Computed values

r2SCAN+rVV10 run on Ba1 Ca1 Ir2 Si2 [P4mm], 193Ir Mössbauer spectroscopy finished: Ir IS vs. Ir metal = 0.02 mm/s, quadrupolar splitting for Ir = 1.57 mm/s, electric field gradient (EFG) V_zz at iridium nuclei = 10.0 ×10²¹ V/m², EFG asymmetry (Ir) = 0.32
r2SCAN+rVV10 run on Ba2 Ir1 Sr1 [Cmcm], 193Ir Mössbauer spectroscopy finished: Ir IS vs. Ir metal = 2.36 mm/s, quadrupolar splitting for Ir = -0.40 mm/s, electric field gradient (EFG) V_zz at iridium nuclei = -2.35 ×10²¹ V/m², EFG asymmetry (Ir) = 0.84
r2SCAN meta-GGA run on Ir1 S4 Y6 [Cmcm], 193Ir Mössbauer spectroscopy finished: Ir IS vs. Ir metal = 2.04 mm/s, quadrupolar splitting for Ir = -5.26 mm/s, electric field gradient (EFG) V_zz at iridium nuclei = -32.6 ×10²¹ V/m², EFG asymmetry (Ir) = 0.53
r2SCAN meta-GGA run on Ba4 Ir1 [I4_1/amd], 193Ir Mössbauer spectroscopy finished: Ir IS vs. Ir metal = 2.50 mm/s, quadrupolar splitting for Ir = -3.21 mm/s, electric field gradient (EFG) V_zz at iridium nuclei = -20.8 ×10²¹ V/m², EFG asymmetry (Ir) = 0.00
r2SCAN meta-GGA run on Ir1 Na1 O6 Sm2 [P2_1/c], 193Ir Mössbauer spectroscopy finished: Ir IS vs. Ir metal = 0.02 mm/s, quadrupolar splitting for Ir = 4.44 mm/s, electric field gradient (EFG) V_zz at iridium nuclei = 28.6 ×10²¹ V/m², EFG asymmetry (Ir) = 0.20